Calculated properties

Calculations on the first intermediate in the aqueous cleavage of the Si-N bond of SiCl(OH)2-NHSiH3 (a cluster model of nitride with leftover Cl) by HF (3 further explicit waters, etchant at 1 mol/L, associative path; at this point: adduct) with B3LYP-D4/C-PCM yield a Si-N distance (bond to the leaving group) of 1.712 Å, a Si-F distance (new bond) of 1.719 Å and an angle between the new bond and the bond to the leaving group of 92 degrees.
With PBEsol on HSE06 geometries, we obtain for interstitial O next to substitutional Au ($\mathrm{O_{i}}$–$\mathrm{Au_{Si}}$) in silicon (charge 0, spin 1/2, about Cs symmetry, nucleus: Si with 1 O at 1.62 Å, 2 Si at 2.33 Å and 1 Au at 2.42 Å, 3.99 Å from the atom with the most spin) (remark: the isotropic part lacks core polarization) an isotropic ²⁹Si hyperfine coupling a of 6.78 MHz and an axial ²⁹Si hyperfine coupling b (A∥ = a + 2b) of 0.71 MHz.
Calculations on the perfect dislocation of pure screw character in cubic aluminum antimonide (No. 216) (Burgers vector 1/2⟨110⟩, line along ⟨110⟩, core structure: glide set, reconstructed with a double period, dipole array with cores 21 Å apart) with DFT-r2SCAN (remark: the same calculation in HSE06 missed its lab check) yield a highest filled level above the bulk valence band (with a bulk gap of 1.52 eV) of 0.19 eV and a lowest empty level above the bulk valence band (with a bulk gap of 1.52 eV) of 0.94 eV.
With HISS + transition-state theory with a kT/h prefactor, we obtain for a near-interface C dangling bond with three Si back-bonds at SiO$_2$ on both polar faces of 4H-SiC, in model 3 (0.8 Å into the 4H-SiC from interface 2, the C face, (000-1), of 4H-SiC against SiO2, total charge +1, reaction: C-H → bare C + H in a nearby bond) (remark: one path at one site in one model; the bonds that change differ from those named; the same calculation in HSE06 missed its lab check) a log10 of the zero-point-corrected reverse rate per second (at 125 °C) of 2.2 and a log10 of the zero-point-corrected reverse rate per second (at 400 °C) of 6.8.
Calculations on an O atom (bonded to 3 In; to 4 In without the defect; 1.99 Å from the defect) at an O vacancy (charge +2; the missing O was bonded to 4 In; nearest metals In at 2.0 Å, In at 2.4 Å, In at 2.5 Å, In at 2.7 Å and In at 3.2 Å) in In$_2$O$_3$ in the amorphous state with DFT-r2SCAN (remark: such values missed their lab check; a learned potential made the glass; includes a lasting rearrangement of the glass) yield a quadrupole coupling C_Q of ¹⁷O of 4.78 MHz and a field-gradient asymmetry η of 0.74.
Calculations on R3m-phase InGaZnO$_4$ doped on the Ga site at Ce/(Ce + Ga) = 11.1 at.% (1.4×10²¹ Ce atoms/cm³) (crystal with Ga and Zn in separate layers, periodic array of neutral dopants, at the undoped r2SCAN lattice, no spin-orbit coupling) with LAK on r²SCAN geometries (remark: not checked against measurements; dopant states pin the Fermi level, so the carrier count is an estimate) yield a Fermi level above the conduction band edge of 0.545 eV.
With rev-vdW-DF2//r²SCAN+rVV10, we obtain for hexafluoroacetylacetone (enol) adsorbed on amorphous InGaZnO4 with 6.9 OH per nm² (coverage 0.86 per nm², reacted: split into C5HO2F6 (on Ga) and H (on O), 1 O-H bond opened) (remark: not checked against measurements; one small patch, and a learned potential made the glass; the surface is metastable, as it has a lower form; other products may be lower) a reactive adsorption energy from the gas (negative if exothermic) of -1.53 eV.
Calculations on ion-pair production in the gas phase (e + RuO$_2$F → RuO$_2$⁺ + F⁻ + e) with PBE0-D3(BJ)//ωB97X-D3(BJ) (remark: not checked against measurements) yield a thermochemical threshold energy at 0 K of 10.73 eV.
Calculations on a pair of neutral O and Cd atoms in vacuum (lowest electronic state found, relative to the separate atoms) with scalar-relativistic r²SCAN (remark: not checked against measurements) yield an interaction energy (1.8 Å apart) of -0.925 eV and an interaction energy (2 Å apart) of -1.294 eV.
With r²SCAN+rVV10 on rescaled rev-vdW-DF2 geometries, we obtain for atomic H on the Ru(10-10) surface (1.4 H atoms/nm², most stable site) (remark: the same calculation in rev-vdW-DF2 missed its lab check on pure metals) an adsorption energy (H taken from gaseous ½ H2, negative if exothermic) of -0.65 eV.
With PBE0-D3(BJ)/SMD//B3LYP-D4, we obtain for the aqueous cleavage of the Si-N bond of SiF3-NH2 (a cluster model of silicon nitride) by acid hydrolysis with H3O⁺ (3 further explicit waters, etchant at 1 mol/L, an alternative to the lowest path found, associative path) (remark: this method missed its lab check; rough, as a constrained structure stands in for a saddle; a structure keeps a stray imaginary mode; probably too high, as the hydronium must stay beside the bond; ωB97M-V's Si-N barriers are far below those from measured etch rates) a Gibbs energy barrier at 25 °C (largest rise from the reactants or any minimum reached first) of 54.5 kJ/mol.
With ωB97M-V/SMD//B3LYP-D4, we obtain for the aqueous reaction with reactants H$_2$O$_2$ and SiH(OH)(PH$_2$)(SiH$_3$) and products H$_2$O and Si(OH)$_2$(PH$_2$)(SiH$_3$) (undissociated molecules at 1 mol/L in pure water, no explicit solvent) (remark: checked against only a few measurements) a Gibbs energy of reaction at 25 °C of -436.7 kJ/mol and an electronic energy of reaction of -454.2 kJ/mol.